DFT results

amorphous SiO<sub>2</sub> bearing 4.1 OH groups per square nanometer, O atom (in C2H5OSb; bonded to C and Sb) of the adsorbed product of the step O-H* + O-Sb(OEt)2* → (O)2Sb(OEt)* + EtOH (earlier: Sb(OEt)3 binds at O-H and loses OEt as EtOH), coverage 0.69 per nm² by PBEsol ΔSCF on r2SCAN+rVV10 geometries (remark: its lab check passed, but had no case like this; one small patch, and a learned potential made the glass; the surface is metastable, as it has a lower form; the product may have lower forms; less sure, as electrons probably drifted into a level that the hole pulls down) → core-level O 1s binding energy (from the vacuum level of the adsorbate-free surface, calibrated to one measured line) 537.12 eV, core-level O 1s binding-energy shift (relative to the substrate's own line) -1.04 eV
(-111) face of monoclinic-phase HfO<sub>2</sub> hydroxylated to 2.3 terminal and 2.3 bridging OH nm⁻² with 2.3 coadsorbed H<sub>2</sub>O nm⁻², surface O atom (bonded to Hf, and to Si of the adsorbate; accepting an H bond from O; 0.3 Å below the adsorbate-free surface's top heavy atom) beside the adsorbed product of the step O-H* + SiH3(NiPr2) → O-SiH3* + HNiPr2, coverage 0.76 per nm² by r2SCAN ΔSCF on r2SCAN+rVV10 geometries (remark: its lab check passed, but had no case like this; the product may have lower forms) → core-level O 1s binding energy (from the vacuum level of the adsorbate-free surface, calibrated to one measured line) 535.64 eV, core-level O 1s binding-energy shift (relative to the substrate's own line) 0.90 eV, initial-state part of the O 1s shift (relative to the substrate's own line) 0.20 eV, final-state (screening) part of the O 1s shift (relative to the substrate's own line) 0.70 eV
clean m-ZrO<sub>2</sub>(-111), surface O atom (bonded to H and 2 Zr; donating an H bond to S; 0.1 Å above the adsorbate-free surface's top heavy atom) beside reacted BuSH (split into C4H9S (on Zr) and H (on O)), coverage 0.75 per nm² by r2SCAN ΔSCF on r2SCAN+rVV10 geometries (remark: its lab check passed, but had no case like this; other products may be lower) → core-level O 1s binding energy (from the vacuum level of the adsorbate-free surface, calibrated to one measured line) 536.43 eV, core-level O 1s binding-energy shift (relative to the substrate's own line) 1.28 eV, initial-state part of the O 1s shift (relative to the substrate's own line) 0.33 eV, final-state (screening) part of the O 1s shift (relative to the substrate's own line) 0.95 eV
bare Si(111), with adatoms and rest atoms (2×2), O atom (in C2H4O2; bonded to C, and to Si of the surface) of reacted acetic acid (inserted into a surface Si-Si bond), coverage 0.65 per nm² by PBEsol ΔSCF on r2SCAN+rVV10 geometries (remark: the real surface's full reconstruction is left out; other products may be lower) → core-level O 1s binding energy (from the vacuum level of the adsorbate-free surface, calibrated to one measured line) 536.27 eV
clean TiN(100) surface, O atom (bonded to C and Si) of intact adsorbed Si(OEt)4, coverage 0.86 per nm² by r2SCAN ΔSCF on r2SCAN+rVV10 geometries (remark: its lab check passed, but had no case like this; the hole is probably overscreened in this small cell) → core-level O 1s binding energy (from the Fermi level, calibrated to one measured line) 533.18 eV
fluorinated ZnO(10-10) surface of wurtzite, 11.9 F per nm², surface O atom (bonded to 2 Zn, and to Hf of the adsorbate; 1.7 Å below the adsorbate-free surface's top heavy atom) beside intact adsorbed HfCl4, coverage 0.75 per nm² by PBEsol ΔSCF on r2SCAN+rVV10 geometries (remark: its lab check passed, but had no case like this; the surface is metastable, as it has a lower form; at best metastable, as a reacted form is lower; a bond of the surface opens) → core-level O 1s binding energy (from the vacuum level of the adsorbate-free surface, calibrated to one measured line) 537.40 eV, core-level O 1s binding-energy shift (relative to the substrate's own line) 0.21 eV